DFT results

Compound, Space group, Case, Theory, Remark, Result
monoclinic HfO2, P21/c, "Sc on Hf's site next to interstitial H, net spin 1 μB at charge -1 and 0 μB at charge -2", DD-r2SCAN, one charge is never the lowest (negative U); the pair isn't bound at some charges, "mass-weighted lattice relaxation ΔQ between the -1 and -2 charge states 4.43 amu^½ Å; largest atom displacement on changing charge state, -1/-2 0.92 Å"
otherwise hydrogen-covered silicon (001)-(2×1) surface, -, "reaction Ga(CH3)3(g) → Ga(CH3)2* + CH3* (dissociative adsorption; Ga(CH3)2 goes to the Ge atom and CH3 to the Si atom) at the two atoms of one dimer (bare Si and bare Ge), 2.36 nm² surface cell", rev-vdW-DF2//r2SCAN+rVV10, not checked against measurements, "adsorption energy before reaction (negative if bound) -0.62 eV; reaction energy ΔE, separated reactants → product -2.49 eV"
trimethylindium (TMIn) adsorbed on a bare Cu(100) slab, -, "coverage 0.99 per nm², reacted: split into InCH3 (on Cu) and 2 × CH3 (on Cu), 2 In-C bonds opened", vdW-DF2, -, shortest adsorbate–surface In–Cu distance 2.69 Å
amorphous InGaZnO4 generated with a cooling rate of 3 K/ps, -, "O atom (bonded to 1 In and 2 Ga; 3.58 Å from the defect) at interstitial H (charge -1; as H on metal; nearest metals Ga at 1.7 Å, Zn at 1.9 Å, Ga at 2.4 Å, Ga at 2.6 Å and Ga at 3.2 Å)", LAK on r2SCAN geometries, such values missed their lab check; a learned potential made the glass; usually not the lowest form at this charge, ¹⁷O quadrupolar coupling constant C_Q 5.57 MHz
gaseous CoOF, -, name: fluorooxocobalt, ωB97X-D3(BJ), -, charge on the Co atom from Hirshfeld population analysis (HPA) 0.66 e; charge on the O atom from Hirshfeld population analysis (HPA) -0.32 e; charge on the F atom from Hirshfeld population analysis (HPA) -0.34 e; Hirshfeld Nα − Nβ for the Co atom 2.95; Hirshfeld Nα − Nβ for the O atom 0.95; Hirshfeld Nα − Nβ for the F atom 0.10
"Mo(110) surface reaction step MoO2F2(s) + SiH3(s) → MoO2F(s) + SiH3F(s), with (s) denoting an adsorbed surface species", -, -, rev-vdW-DF2, this method puts whole depositions too far uphill, "energy change of the surface reaction, each species adsorbed on its own -0.45 eV"
diamond cubic Si, Fd-3m, Ca on Si's site, hybrid DFT (HSE06), a charge may not be stable; not converged with the cell's size, transition level ε(+1/0) measured from the VBM 0.45 eV; donor ionization energy (+1/0) 0.69 eV; acceptor ionization energy (0/-1) 0.60 eV; transition level ε(0/-1) measured down from the CBM 0.54 eV; transition level ε(-1/-2) measured from the VBM 0.92 eV; transition level ε(-1/-2) measured down from the CBM 0.23 eV
amorphous In-Ga-Zn-O (In:Ga:Zn = 1:3:2), -, "O atom (bonded to 1 In, 1 Ga and 2 Zn at 1.95 to 2.20 Å), melt-quench model no. 3, without defects", LAK on r2SCAN geometries, such values missed their lab check; a learned potential made the glass, ¹⁷O quadrupolar coupling constant C_Q -1.95 MHz
orthorhombic Pca2_1 Hf0.5Zr0.5O2:Y (6.25% of cation sites) with compensating vacancies on 1.56% and additional uncompensated vacancies on 1.56% of the O sites, -, "stress-free, single Hf15Zr15Y2O62 special quasirandom structure, collective polarization reversal through the Pbcm intermediate with oxygen crossing the cation planes", r2SCAN+rVV10, this method missed its lab check; real films switch at far lower fields, "intrinsic coercive field for forward switching, from the steepest slope of the energy path 15.9 MV/cm; theoretical intrinsic coercivity from the steepest slope of the polarization-reversal path, backward 15.4 MV/cm"
amorphous Al2O3 with 7.2 OH per nm², -, "reaction [C2H3O2]* + MoOCl4 → Cl* + [C2H3O2]MoOCl3* at a full inhibitor layer of acetic acid (bound by AcOH + OH* → C2H3O2* + H2O; 5.4 per nm²), 1.11 nm² cell, gas at 10 Pa", transition-state theory on r2SCAN+rVV10, "not checked against measurements; an unconfirmed saddle; one patch of a glass that a learned potential made; other bonds change too; the product can fall back, so it assumes a further step that takes 1 s; the reference layer relaxed to a lower form; the slab has a lower form; with estimated vibrations", "log10(r_net / s⁻¹) per site at 250 °C, competing reactions neglected -17.3; log10(r_net / s⁻¹) per site at 400 °C, competing reactions neglected -16.5; log10(r_net / s⁻¹) per site at 550 °C, competing reactions neglected -15.9"
Ge, Fd-3m, "H interstitial at the 90° Shockley partial dislocation, Burgers vector 1/6⟨112⟩, line along ⟨110⟩, glide plane (111), core structure: glide set, with the double-period reconstruction, one defect per 16.1 Å of line", DFT (r2SCAN), not checked against measurements, "ε(+1/-1) − E_VBM,bulk at the core 0.15 eV; (+1/-1) transition level above the bulk valence band maximum for the defect in bulk material 0.29 eV"
amorphous Si3N4 with 4.3 NH2 and 4.3 NH per nm², -, "etch step (*N)3Si(NH2) + HF(g) + H2O(g) → (*N)2SiF(NH2) + *NH + H2O(g) (HF breaking the Si-N back bond, with H2O as the proton's relay), at the Si that starts bonded to N at 1.72, N at 1.75, N at 1.77 and N at 1.77 Å, whose 1.77 Å bond breaks, 1.16 nm² cell", r2SCAN+rVV10, "its edge-sharing tetrahedra may be unusually reactive; one patch of a glass that a learned potential made; one site of one small amorphous model; the surface is metastable, as it has a lower form", "calculated band gap Eg of the thin slab after reaction (surface states included, any gas-phase product removed) 3.89 eV"
Σ13[-111](431) symmetrical tilt grain boundary in body-centered cubic tungsten, -, -, RPBE, the same calculation in r2SCAN missed its lab check, γGB 2.267 J/m²
CaF2, Fm-3m, Al on Ca's site, DD-RSH-CAM, -, "r_min(Al–F), charge state q = +1 1.71 Å; Al dopant offset from the lattice site at q = +1 0.07 Å; r_min(Al–F), charge state q = -1 2.38 Å; Al dopant offset from the lattice site at q = -1 0.10 Å"
the gas-phase reaction [Hf(vinyl)4]2 → 2 Hf(vinyl)4, -, -, PBE0-D3(BJ), not checked against measurements, ΔH_diss at 298 K 64.1 kJ/mol; reaction entropy at 298 K and 1 bar 227 J/(mol K)
decomposition of adsorbed Zn(C2H5)2 to adsorbed Zn(C2H5) and adsorbed C2H5 on Ir(111) with 15.5 preadsorbed Zn atoms per nm², -, surface cell area 1.03 nm², harmonic transition-state theory on rev-vdW-DF2, "this method missed its lab check on clean surfaces' barriers; may be too fast, as any rise to the separated fragments isn't counted", "log10(k1/s⁻¹), forward step, T = 200 °C 10.2; log10(k1/s⁻¹), forward step, T = 300 °C 10.5; log10(k1/s⁻¹), forward step, T = 400 °C 10.7; log10 γ at 300 °C, γ = reaction probability per gas-surface collision -1.9"
gaseous GaCl3(AsH3), -, name: (arsine)trichlorogallium, B2GP-PLYP-D3(BJ)//ωB97X-D3(BJ), not checked against measurements, IE_v 10.72 eV; EA_v 0.16 eV; AEA (anion consists of loosely bound fragments) 1.41 eV; VDE (anion optimizes to a loose complex of fragments) 3.32 eV
As dangling bond (backed by three Ga) with added H near the interface of HfO2 on GaAs(110), -, "0.9 Å below interface 1 on the GaAs side, top HfO2/GaAs(110) interface", hybrid DFT (HSE06), one site in one model; a lower structure may be missing; not checked against measurements, binding energy (positive if bound) relative to interstitial H 6.4 Å into the GaAs (Fermi level at the VBM of GaAs) 0.95 eV; binding energy (positive if bound) relative to interstitial H 6.4 Å into the GaAs (Fermi level at mid-gap of GaAs) 0.95 eV; binding energy (positive if bound) relative to interstitial H 6.4 Å into the GaAs (Fermi level at the CBM of GaAs) -0.06 eV
gas-phase dissociative electron attachment e⁻ + Nb(NtBu)F3 → Nb(NtBu)F2⁻ + F, -, -, r2SCAN-D4//ωB97X-D3(BJ), not checked against measurements, thermodynamic energy threshold E_thr at 0 K 5.20 eV
amorphous InGaO_x (In/Ga = 1/2), -, "O atom (neighbours Ga at 1.88 Å (which has 5 O), Ga at 1.91 Å (5 O), In at 2.02 Å (5 O); 2.51 Å from the defect) at an O vacancy holding one H (charge -1; as H on metal; the missing O was bonded to 2 In and 2 Ga; nearest metals Ga at 1.9 Å, Ga at 2.4 Å, In at 2.5 Å, In at 2.6 Å and In at 2.7 Å)", DFT (r2SCAN), "not checked against measurements; a learned potential made the glass; metals trap two of the electrons, and in HSE06 such forms are almost never as stable as charge +1; without the cell's charged background, about 0.2 eV higher per unit of positive charge; with the core hole its sign may differ", initial-state O 1s binding energy relative to the average for oxygen in the defect-free film -0.32 eV; initial-state O 1s core-level shift (CLS) from the same atom's binding energy in the pristine structure 0.46 eV
reactant complex of the gas-phase reaction MoO2Br2 + Si(OH)(CH3)(OSiH3)2 → MoO2(OSi(CH3)(OSiH3)2)Br + HBr, -, singlet; second reactant: a molecular model of a silanol beside a methyl; surface modeled: a low-k organosilicate, PW6B95-D3(BJ)//ωB97X-D3(BJ), not checked against measurements, ΔH_298 with respect to the isolated reactants -53.3 kJ/mol
reaction in water from reactants SiF3(NHSiH3) and H3PO4 to products SiH3(NH2) and SiF3(OP(O)(OH)2), -, "1 molar in pure water, molecules treated as undissociated, explicit solvent omitted", r2SCAN-D4/SMD//B3LYP-D4, checked against only a few measurements, Gibbs free energy change for the reaction at 25 °C -9.4 kJ/mol
gas-phase reaction InH2I → InHI + H, -, -, ωB97M(2)//PBE0-D3(BJ), not checked against measurements, enthalpy of bond dissociation at 298 K 287.0 kJ/mol
gaseous MoCpCl, -, name: chloro(cyclopentadienyl)molybdenum, binary-encounter-Bethe (BEB) theory on Hartree-Fock orbitals with an ωB97M-V threshold, not checked against measurements; Hartree-Fock's electronic state may differ from DFT's, "rate coefficient for ionization by electron impact (Maxwell–Boltzmann distribution, k_BT_e = 2 eV) 9.4e-16 m³/s; rate coefficient for ionization by electron impact (Maxwell–Boltzmann distribution, k_BT_e = 3 eV) 5.8e-15 m³/s; rate coefficient for ionization by electron impact (Maxwell–Boltzmann distribution, k_BT_e = 5 eV) 3.1e-14 m³/s; rate coefficient for ionization by electron impact (Maxwell–Boltzmann distribution, k_BT_e = 10 eV) 1.4e-13 m³/s"